Task: estimate the r²SCAN result for Sc4SbAsTe2 [P2/m].
Answer: CIELAB lightness L* 65, colour parameter a* 0.00, CIELAB b* (+ yellow, − blue) 1 and C* 1

Q: What does r²SCAN give for TaNi6Al [P63/mmc]?
A: The volume per atom is 11.4 Å^3/atom.

Task: estimate the r²SCAN+rVV10 result for VMo2Te4Se2 [P3m1].
Answer: total DOS at the Fermi energy calculated with SOC 0.16 per eV per atom

Q: What does r²SCAN+rVV10 give for Cl₃Gd [Cmcm]?
A: The distance to the convex hull is 0.0 meV/atom, the atomization energy per atom is 4.74 eV/atom and the ρ_calc is 4.56 g/cc.
In the lab, it shows a density of 4.515 g/cm³ (orthorhombic, 298 K, X-ray density).

Task: estimate the r²SCAN result for Ag₂CaMg₄ [Cmmm].
Answer: Ag 4d electron count per atom (filled states) 9.9 and normalized first moment of the occupied Ag 4d projected density of states about EF -5.22 eV

Q: What does r²SCAN give for MgAgAs-type ErPdSb?
A: The electron density-of-states effective mass is 2.4 m_e, the conduction-band effective DOS at 300 K is 9.6e+19 cm^-3, the energy difference between the first and second conduction bands is 1.84 eV, the hole mass is 0.20 m_e, the m*_DOS,h is 0.61 m_e and the effective valence band density of states (300 K) is 1.2e+19 cm^-3.

Q: What does r²SCAN give for BiNa₂PmS₄ [P2/m] (remark: 4f levels left out)?
A: The distance to the convex hull is 0.0 meV/atom, the ρ_calc is 4.57 g/cc and the heat of formation with spin-orbit effects included is -1.449 eV/atom.

Task: estimate the r²SCAN+rVV10 result for C₇H₃AgN₂O₂S [P2₁/c].
Answer: shortest C–H distance 1.08 Å, shortest C–O distance 1.26 Å, N–N nearest-neighbor distance 1.28 Å, shortest C–N distance 1.37 Å, C–C nearest-neighbor distance 1.38 Å and shortest N–S distance 1.70 Å

Task: estimate the r²SCAN result for FeGdSb₃ [Pbcm].
Answer: average QTAIM atomic volume of Gd 18.8 Å³, average QTAIM atomic volume of Fe 13.3 Å³ and average QTAIM atomic volume of Sb 29.4 Å³

Task: estimate the r²SCAN+rVV10 result for the 121Sb Mössbauer spectrum of Ag₂Sb₃Sr₃ [Cmcm].
Answer: ⟨δ⟩ relative to InSb 0.65 mm/s

Task: estimate the r²SCAN+rVV10 result for Be₂BiCl₈Cs [R3̄].
Answer: distance to the convex hull 24 meV/atom, atomization energy per atom 3.47 eV/atom, ρ_calc 3.48 g/cc and heat of formation with spin-orbit effects included -1.636 eV/atom

Q: What does r²SCAN give for Ag₄Zn₃Zr₂ [Fmmm]?
A: The Zr 4d electron count per atom (filled states) is 3.4, the normalized first moment of the occupied Zr 4d projected density of states about EF is -1.91 eV, the Ag 4d electron count per atom (filled states) is 9.8, the normalized first moment of the occupied Ag 4d projected density of states about EF is -5.27 eV, the Zn 3d electron count per atom (filled states) is 10 and the normalized first moment of the occupied Zn 3d projected density of states about EF is -7.54 eV.

Task: estimate the r²SCAN result for AgFe₂Pt₃ [P4/mmm].
Answer: Vzz(Fe) 1.53 ×10²¹ V/m², electric field gradient asymmetry η at the iron nucleus 0.00, Vzz(Ag) -1.81 ×10²¹ V/m² and electric field gradient asymmetry η at the silver nucleus 0.00

Task: estimate the r²SCAN result for La₅Pb₃Sb [P6₃/mcm].
Answer: ε2 at 3 eV excluding the intraband (Drude) term 12 and ε2 at 5 eV excluding the intraband (Drude) term 7.8

Q: What does r²SCAN+rVV10 give for S₅Sn₂Tl₂ [C2/c]?
A: The VB1–VB2 splitting is 0.08 eV.

Task: estimate the r²SCAN+U result for BiCuF₈Na₂ [P1̄].
Answer: maximum integrated spin magnetization within an atomic sphere 0.75 μ_B

Task: estimate the r²SCAN result for GaGe₂Sc₂ [Immm].
Answer: stiffness matrix element C11 164 GPa, stiffness matrix element C12 64.1 GPa, stiffness matrix element C13 53.1 GPa, stiffness matrix element C22 139 GPa, stiffness matrix element C23 47.5 GPa and stiffness matrix element C33 191 GPa

Q: What does r²SCAN give for AgCa₂In₃ [Pmm2]?
A: The stiffness matrix element C11 is 53.9 GPa, the stiffness matrix element C12 is 23.7 GPa, the stiffness matrix element C13 is 18.6 GPa, the stiffness matrix element C22 is 109 GPa, the stiffness matrix element C23 is 39.0 GPa and the stiffness matrix element C33 is 116 GPa.

Task: estimate the r²SCAN result for Ga₃Ir₂Y [Cmcm].
Answer: energy width ΔE of the hyperbolic window 0.00 eV and average interband dielectric loss factor ε″ over the 800–2500 nm band 29

Q: What does r²SCAN give for Ca2ZnWN4 [Pmn21]?
A: The volume per atom is 15.1 Å^3/atom.

Task: estimate the r²SCAN result for Au₃GaLa₂Zn₄ [P4̄m2].
Answer: La 5d electron count per atom (filled states) 2.4, normalized first moment of the occupied La 5d projected density of states about EF -2.39 eV, La 4f electron count per atom (filled states) 0.2, normalized first moment of the occupied La 4f projected density of states about EF -1.79 eV, Au 5d electron count per atom (filled states) 9.7 and normalized first moment of the occupied Au 5d projected density of states about EF -4.98 eV

Task: estimate the r²SCAN result for CdHf₂ [I4/mmm].
Answer: Hf–Hf nearest-neighbor distance 3.05 Å and Cd–Cd nearest-neighbor distance 3.06 Å

Q: What does r²SCAN give for CeF₈LiNa₂ [P2/m]?
A: The volume per atom is 13.0 Å^3/atom.

Q: What does r²SCAN+U give for Ni₃O₄ [Cmmm]?
A: The shear modulus of elasticity is 88.6 GPa, the elastic modulus is 225 GPa, the negative ratio of transverse to axial strain is 0.27, the ρ_calc is 5.75 g/cc, the hydrostatic bulk modulus is 163 GPa and the universal anisotropy is 0.20.